First-principles data

| Formula | System | Theory | Volume occupied by a single inserted H atom [Å3] | Change in the cell's net magnetic moment due to a single hydrogen interstitial [Bohr magnetons] |
|---|---|---|---|---|
| gamma-LiBO₂ | Hᵢ center | r²SCAN | 17.0 | 1 |